{"formula": "monoclinic copper iron oxide Cu20Fe2O13", "sg": "C2", "xc": "r2SCAN+U", "energy of formation [eV/atom]": -0.70}
{"formula": "CuC", "sg": "Cmcm", "xc": "r2SCAN+rVV10", "energy of formation [eV/atom]": 0.76}
{"formula": "monoclinic bismuth manganese rhodium selenide BiMnRhSe4", "sg": "P2/c", "xc": "r2SCAN+rVV10", "energy of formation [eV/atom]": -0.44}
{"formula": "monoclinic strontium titanium niobium nitride SrTiNb2N5", "sg": "C2/m", "xc": "r2SCAN", "energy of formation [eV/atom]": -1.37}
{"formula": "orthorhombic hafnium tungsten oxide HfW2O6", "sg": "Pbcn", "xc": "r2SCAN", "energy of formation [eV/atom]": -2.62}
{"formula": "cubic antiperovskite Mn3AgN", "xc": "r2SCAN", "energy of formation [eV/atom]": -0.32}
{"formula": "monoclinic scandium ruthenium germanide ScRu3Ge", "sg": "P21/m", "xc": "r2SCAN", "energy of formation [eV/atom]": -0.32}
{"formula": "Li3As", "sg": "P63/mmc", "xc": "r2SCAN+rVV10", "energy of formation [eV/atom]": -0.81, "experiment": "formation enthalpy = -340 kJ/mol"}
{"formula": "orthorhombic gallium germanide Ga3Ge2", "sg": "P2221", "xc": "r2SCAN", "energy of formation [eV/atom]": 0.05}
{"formula": "trigonal LiMnOs3 intermetallic", "sg": "P-3m1", "xc": "r2SCAN", "energy of formation [eV/atom]": 0.01}
{"formula": "CuPt2ScO6", "sg": "Cm", "xc": "r2SCAN", "energy of formation [eV/atom]": -1.46}
{"formula": "orthorhombic molybdenum oxide Mo2O5", "sg": "Cccm", "xc": "r2SCAN+U", "energy of formation [eV/atom]": -1.90}